a-InZnO (In:Zn = 5:1), O atom (neighbours Zn at 2.01 Å (which has 4 O), In at 2.04 Å (6 O), Zn at 2.07 Å (4 O), In at 2.11 Å (6 O)), defect-free, melt-quenched sample 6, broadened by 1 eV, energy scale aligned to the experimental peak of ZnO by r²SCAN with a full core hole (remark: such values missed their lab check; a learned potential made the glass) => E_onset (O K-edge, σ = 0.25 Mb) 531.84 eV, spectral centroid E_c of the oxygen K-edge absorption in the range 528 to 548 eV 538.47 eV, energy position of peak 1 of 3 in the O K-edge X-ray absorption near-edge structure 533.4 eV, absorption peak position E_peak at the O K edge (peak 2 of 3) 535.9 eV, energy of the 3rd of 3 absorption maxima at the oxygen K edge 539.3 eV
adsorbed IrF₆ on Ir(100) by optB88-vdW//rev-vdW-DF2 (remark: the same calculation in rev-vdW-DF2 missed its lab check) => surface binding energy of the adsorbate, E_b (negative if bound) -2.58 eV, formation energy referenced to solid Ir and gas-phase HF and H₂ 3.01 eV
o-HfO₂ (Pca2₁, No. 29), pair made of an interstitial H atom and Sc at the Hf position (Hᵢ–Sc(Hf)), charge -1, spin 1/2, about C1 symmetry, nucleus: Hf with 7 O at 2.03 to 2.27 Å, 4.71 Å from the atom with the most spin by DD-PBE0 on HSE06 geometries (remark: hardly checked against measurements for such a metal; this charge is never the stable one; the electron may be partly the host's own; the orbital term is left out, and may be large; the isotropic part lacks core polarization) => isotropic hyperfine coupling constant of ¹⁷⁷Hf 21.0 MHz, axial part (A∥ − A_iso)/2 of the ¹⁷⁷Hf hyperfine tensor 0.62 MHz
Ga,P-codoped polar orthorhombic Hf₀.₅Zr₀.₅O₂ (Pca2₁) with 3.12% Ga and 3.12% P on the cation sites, zero pressure, single Hf₁₅Zr₁₅GaPO₆₄ SQS realization, uniform (no nucleation or domain walls) switching through the tetragonal phase by HSE06 on r²SCAN+rVV10 geometries (remark: the tetragonal structure is distorted) => calculated E_g (at the transition state) 5.7 eV
clean β-Si₃N₄(0001) slab, C atom (in C4F5; bonded to F and 2 C, and to N of the surface) of reacted octafluorocyclobutane (split into C4F5 (on N and Si) and 3 × F (on Si)), adsorbed at an areal density of 0.67/nm² by r²SCAN on r²SCAN+rVV10 geometries (remark: the surface is metastable, as it has a lower form; other products may be lower) => ground-state q_Bader(C) 1.09 e, q_Bader(C) with the core hole (hole charge included) 0.07 e, ΔN_Bader of the adsorbate (core-hole state minus ground state, overestimates charge transfer) 0.71
zinc-blende SiGe, Cr at the Si position (Cr(Si)), an ordered alloy, charge -1, spin 3/2, about C3v symmetry, nucleus: Ge with 4 Si at 2.40 to 2.41 Å, 6.06 Å from the atom with the most spin, mean of 6 alike by r²SCAN on HSE06 geometries (remark: may be spin-contaminated; the isotropic part lacks core polarization) => ⁷³Ge Fermi contact hyperfine interaction 1.47 MHz, b(⁷³Ge) (hyperfine tensor with A∥ = a + 2b) 0.27 MHz
bilayer MoSSe with the S–S interface (Se–Mo–S/S–Mo–Se) and AbA BcB stacking, vertical pressure P_z = 2 GPa, site labels in bottom-up order, uppercase anions by optB86b-vdW (remark: not checked against measurements) => VB edge position relative to E_vac on the upper side -4.687 eV, conduction band edge E_c relative to the vacuum level on the upper side -3.927 eV
ferroelectric LiTaO₃, Pt at the Li position (Pt(Li)) by r2SCAN (remark: the spin is unsure) => N_unpaired (q = +6) 3, N_unpaired (q = +5) 2, N_unpaired (q = +4) 1, N_unpaired (q = +3) 0.0, N_unpaired (q = +1) 0.0, N_unpaired (q = -1) 0.0
Zn₂SnO₄ (P₄₁₂₂) with Mo replacing 12.5% of the Sn atoms, i.e. 1.5×10²¹ Mo atoms per cm³, regularly spaced neutral dopants, constrained to the pristine r2SCAN cell, no SO coupling by r2SCAN (remark: not checked against measurements; one dopant per cell can't show mixed charge states) => free carriers per dopant in the host bands 0.00
splitting of surface-bound AlH₂(N(CH₃)₂) into surface-bound AlH₂ and N(CH₃)₂ fragments on the Al-terminated (100) face of NiAl by harmonic transition-state theory on optB88-vdW//rev-vdW-DF2 (remark: the same calculation in rev-vdW-DF2 missed its lab check on barriers) => log10 of the forward rate constant in s⁻¹ at 200 °C 4.7, log10 of the forward rate constant in s⁻¹ at 300 °C 6.3, log10 of the forward rate constant in s⁻¹ at 400 °C 7.4, log10 of the reverse rate constant in s⁻¹ at 300 °C, per site at unit coverages 5.5, common logarithm of the reaction probability per molecule striking the surface from the gas at 300 °C 0.0
non-crystalline In–Ga–Zn oxide with [In]:[Ga]:[Zn] = 3:1:1, O atom (bonded to 1 In and 2 Ga; 3.64 Å from the defect) at interstitial H (charge -1; as H on metal; nearest metals Ga at 1.8 Å, In at 1.9 Å, Zn at 3.0 Å, In at 3.4 Å and In at 3.4 Å) by LAK on r²SCAN geometries (remark: such values missed their lab check; a learned potential made the glass; usually not the lowest form at this charge) => C_Q(¹⁷O) 4.44 MHz
gaseous Si(OMe)3(OPh), name: trimethoxy(phenoxy)silane by binary-encounter-Bethe (BEB) theory on G0W0 levels//ωB97X-D3(BJ) (remark: not checked against measurements) => ⟨σ_ion v⟩ for Maxwellian electrons at kT_e = 2 eV 8e-16 m³/s, ⟨σ_ion v⟩ for Maxwellian electrons at kT_e = 3 eV 6.1e-15 m³/s, ⟨σ_ion v⟩ for Maxwellian electrons at kT_e = 5 eV 3.9e-14 m³/s, ⟨σ_ion v⟩ for Maxwellian electrons at kT_e = 10 eV 2.1e-13 m³/s
a-GaZnO (Ga:Zn = 2:1), O atom (bonded to 2 Ga and 1 Zn at 1.84 to 2.01 Å), defect-free quenched configuration #7 by r²SCAN with semicore states (remark: such values missed their lab check; a learned potential made the glass) => C_Q(¹⁷O) 5.58 MHz
the reactant complex of the gas-phase ligand exchange Pt(CH2CHCH2)2 + Ga(CH3)3 → Pt(CH2CHCH2)(CH3) + Ga(CH2CHCH2)(CH3)2, singlet by ωB97X-D3(BJ) => r(Pt–C) of the scissile bond 2.13 Å, Pt-C MBO (bond broken on reaction) 1.79, r(Ga–C) of the scissile bond 1.99 Å, Ga-C MBO (bond broken on reaction) 1.01, separation of the platinum and carbon atoms between which the reaction forms a bond 3.26 Å, MBO(Pt–C) for the bond formed during the reaction 0.04
Cu (Fm3̄m, No. 225), (111) cleavage with Ag replacing Cu atoms at the fracture plane, 2.01 Ag atoms/nm² (1 per 9 primitive surface cells), charge-neutral supercell, cleaved between atomic layers 2.06 Å apart by r²SCAN+rVV10 on r²SCAN geometries (remark: not checked against measurements) => change in rigid work of separation per Ag atom relative to the pure crystal -0.43 eV, maximum traction under rigid separation (estimated at the r2SCAN peak-traction opening) 23.1 GPa, relative change in cohesive strength vs. the pure crystal (estimated at the r2SCAN peak-stress separation) -4.0 %
gaseous PCl2(OEt), name: dichloro(ethoxy)phosphine by binary-encounter-Bethe (BEB) theory on Hartree-Fock orbitals with an ωB97M-V threshold (remark: this method missed its lab check) => σ_max (total electron-impact ionization) 15.3 Å²
fluorinated α-Al2O3(0001), with 15.3 F per nm², ligand transfer F* + AlCl2(CH3) → Cl* + AlFCl(CH3), which hands Cl to a top Al atom (originally bonded to 3 O and 3 F), 1.37 nm² cell by RPBE//r²SCAN+rVV10 (remark: not checked against measurements) => E_ads before reaction (negative = bound) 0.24 eV, energy change of reaction at infinite separation of reactants and products, using the lowest-energy form of the surface found 1.07 eV
gaseous Si(NH2)(OMe), name: amido(methoxo)silicon by binary-encounter-Bethe (BEB) theory on G0W0 levels//ωB97X-D3(BJ) (remark: not checked against measurements) => σ_ion (total, electron impact, 70 eV) 10.9 Å², σ_ion (total, electron impact, 100 eV) 10.6 Å², σ_ion (total, electron impact, 200 eV) 8.46 Å², σ_ion (total, electron impact, 500 eV) 4.97 Å², σ_ion (total, electron impact, 1000 eV) 3.01 Å²
Ga1 In1 O4 Zn1 (R3m, No. 160), P at the O position (P(O)), BTE-RTA, 300 K, ordered crystal model, O site in a 3 Ga/1 Zn coordination shell, defect charge q = -1, N_def = 1×10^20 cm^-3, phonon-electron scattering omitted by HSE06 (partly with r²SCAN force constants) + T-matrix and Boltzmann transport (remark: the same calculation in r2SCAN missed its lab check on dopants that give free carriers; the defect's scattering is probably a little low; the real, disordered material conducts heat much less well) => MFP at the 50% point of the phonon thermal conductivity accumulation function 190 nm
Al1 Mo3 (Pm3̄n, No. 223), unsupported 1.18-nm-thick nanosheet with (100) faces, made, 9-layer slab, Al/Mo-terminated on both sides, transport along the lower-conductivity in-plane <100> direction at 300 K, projected onto atomic spheres by r2SCAN => relative contribution of atomic layer 1 from the top (aluminum and molybdenum) to the ballistic conductance 19.6 %, relative contribution of atomic layer 2 from the top (molybdenum) to the ballistic conductance 9.8 %, relative contribution of atomic layer 3 from the top (aluminum and molybdenum) to the ballistic conductance 10.9 %, relative contribution of atomic layer 4 from the top (molybdenum) to the ballistic conductance 5.4 %, relative contribution of atomic layer 5 from the top (aluminum and molybdenum) to the ballistic conductance 8.7 %
a single Al adatom on bare C54-TiSi2(001), unreacted with the surface by r²SCAN+rVV10 (remark: this method missed its lab check; rests on an intact structure that is metastable against reacting with the surface; the thin slab distorts; the surface is metastable, as it has a lower form) => E_b = E_slab + E_atom − E_slab+atom 3.36 eV
otherwise H-covered Si(110), band of the bend of SiH bonded to Ge and two Si (mixed with the bend of SiH bonded to three Si; 3 modes per cell) beside the reacting site before the step SiH2Cl2(g) → SiHCl2* + H* (at two bonded surface atoms (bare Ge and bare Ge)), 1.3 nm² cell by r²SCAN+rVV10 => share of the assigned vibration in the band 60 %
a-InGaO (In:Ga = 1:1), O atom (bonded to 3 Ga; 2.68 Å from the defect) at an O vacancy (charge 0; the missing O was bonded to 1 In and 2 Ga; nearest metals Ga at 1.4 Å, In at 1.9 Å, Ga at 2.2 Å, In at 3.6 Å and Ga at 3.7 Å) by r2SCAN (remark: such values missed their lab check; a learned potential made the glass; the sign means little, as η is near 1) => C_Q(¹⁷O) -5.09 MHz, asymmetry parameter of the nuclear quadrupole interaction 0.95
V_N defect in the interface region of Si₂N₂O on Si(001), 2.4 Å into a-Si₂N₂O from interface 1, 3 Si neighbors, E_F = E_VBM(Si), N₂ molecule reference by r2SCAN (remark: one site in one model; not checked against measurements) => E_form(q = 0) 4.19 eV, E_form(q = -1) 4.77 eV
reaction Al(acac)I* → AlI* + acac* on Al-terminated Ni2Al3(10-11), acac: acetylacetonate by optB88-vdW//rev-vdW-DF2 (remark: this method puts whole depositions too far uphill) => energy change of the surface reaction, each species adsorbed on its own 0.26 eV
the reaction H2* → 2 H* on Al/Rh-terminated RhAl(110) precovered with 4.9 I per nm², 1.01 nm² cell by optB88-vdW//rev-vdW-DF2 (remark: the same calculation in rev-vdW-DF2 missed its lab check on clean surfaces' barriers) => activation barrier relative to the adsorbed reactant 0.07 eV, activation barrier for the back reaction starting from separately adsorbed products 0.51 eV, E_TS − E(gas-phase reactant) -0.03 eV, ΔΔE_TS (covered − clean, each vs. gas phase) 0.35 eV
C1 Ta2 (P3̄m1, No. 164), interstitial Rh atom (Rhᵢ) by r2SCAN => Bader charge on Rh -1.67 e, local magnetic moment on Rh 0 Bohr magnetons, Ω_rel 19.3 Å^3, shortest rhodium-tantalum distance 2.29 Å
TiN(111), with a full layer of O in the places of the next N, band of the skeletal bend at Ti bonded to three N and three O (mixed with the motion of the slab's own bonds; 5 modes per cell), 0.9 nm² surface cell by r²SCAN+rVV10 (remark: an idealized termination; less sure, as it couples to atoms that were held) => share of the assigned vibration in the band 72 %
gaseous InPhCl2, name: dichloro(phenyl)indium by G0W0@ωB97X-D3(BJ)//ωB97X-D3(BJ) (remark: not checked against measurements) => binding energy of occupied level 8 counted down from the HOMO, degenerate levels counted once 13.1 eV, binding energy of occupied level 9 counted down from the HOMO, degenerate levels counted once 13.7 eV, binding energy of occupied level 10 counted down from the HOMO, degenerate levels counted once 14.8 eV, binding energy of occupied level 11 counted down from the HOMO, degenerate levels counted once 15.0 eV, binding energy of occupied level 12 counted down from the HOMO, degenerate levels counted once 15.4 eV, binding energy of occupied level 13 counted down from the HOMO, degenerate levels counted once 15.9 eV
crystalline InP (F-43m) containing 6.25 N_P impurities per hundred P sites (1.2×10²¹ cm⁻³), neutral dopants in a periodic supercell, undoped r2SCAN+rVV10 lattice parameters by r2SCAN (remark: not checked against measurements) => mean linear strain ε_lin if the fixed-cell constraint were released -0.970 %, (Δa/a)/N_dopant -7.91 Å^3, calculated strain-induced band-gap shift (dopant lattice strain only) 0.170 eV
Si vacancy near the SiO₂/Si₀.₇₅Ge₀.₂₅(110) interface (Si₀.₇₅Ge₀.₂₅ strained to Si), 0.8 Å deep in Si₀.₇₅Ge₀.₂₅ from interface 2, site coordinated by 1 O and 3 Si by TASK (remark: one site in one model; one charge is only metastable; includes a wider rearrangement of the stack; its rebonding leaves an atom further out short of a bond; not converged with the cell's size; the same calculation in HSE06 missed its lab check) => (+2/+1) charge transition level above the VBM of Si₀.₇₅Ge₀.₂₅ -0.51 eV, (+2/0) charge transition level above the VBM of Si₀.₇₅Ge₀.₂₅ -0.96 eV, (+1/0) charge transition level above the VBM of Si₀.₇₅Ge₀.₂₅ -1.41 eV
HF attack on a ZrF₃-OZr(OH)₃ cluster representing ZrO₂ with Zr–O bond rupture in aqueous medium, 3 additional explicit waters, etchant concentration 1 mol/L, via initial coordination of the entering group to the metal by r²SCAN-D4/SMD//B3LYP-D4 (remark: this method missed its lab check; includes the metal's uptake of water; the metal may hold too few waters; forms with a further bridge, which can be much lower, were left out) => ΔG‡(TS1) vs. separated reactants (Zr–F formation + H transfer, 25 °C) -71.1 kJ/mol, G_rel of the 1st intermediate (intact bond, new metal-bound group other than H2O, T = 25 °C, referenced to separated reactants) -135.2 kJ/mol, free energy of the second transition state (2 hydrogen transfers) with respect to the isolated reactants at 25 °C -81.9 kJ/mol, ΔG of the second intermediate vs. separated reactants (bond intact, new ligand other than H2O on the metal, 25 °C) -138.0 kJ/mol, ΔG(separated reactants → Zr-O cleavage TS3) at 25 °C -86.6 kJ/mol